Simulation summary

α-cristobalite SiO2(101) terminated by 4.9 non-geminal single silanol groups per nm², reaction O-SiMe3* + WF6 → O-WF5* + SiMe3F (inhibitor's displacement; following O-H* + SiMe3(NMe2) → O-SiMe3* + HNMe2; the grafted Si is bonded to one O of the surface), 1.63 nm² simulation cell; r2SCAN+rVV10 (remark: not checked against measurements; a higher saddle may lie on the way); activation barrier (from the adsorbed state) 1.63 eV; transition-state energy (relative to the separated reactants) 1.20 eV; reverse barrier (from the adsorbed products) 2.00 eV; overall barrier (largest rise from any state to a later one, desorption included) 1.63 eV
e + CF3CH=CF2 → CF3CCF2 + H+ + 2e (dissociative ionization, gas phase), parent molecule: 1,1,3,3,3-pentafluoropropene; ωB97M-V//ωB97X-D3(BJ); thermochemical threshold energy at 0 K 18.53 eV
Y_i in a-SiCN:H ([H] = 39 at.%), charge state 0, averaged over the lowest-energy site in each cell; DD-PBE0 on r2SCAN geometries (remark: not checked against measurements; the glass is a bond-switching model; the glass settled further in some cells); solution energy (against a free Y atom) -3.81 eV
clean copper (111) surface, ordered monolayer of the carboxylic acid C19H38O2 (R-COOH → RCOO* + ½ H2, R = octadecyl), 5.21 molecules per square nanometre, with 2 in the computational cell; rev-vdW-DF2 (remark: this kind of calculation missed its lab check); monolayer thickness (from the uncoated surface's top atom to the molecules', not counting H) 23.2 Å